First-principles data

MnP-type NiSi (011) twin boundary with Mn in place of Si, solute coverage 1.51 atoms/nm² | GGA-PBEsol (remark: the solute's site lies off the boundary plane) | local magnetic moment on the Mn solute 3.65 μB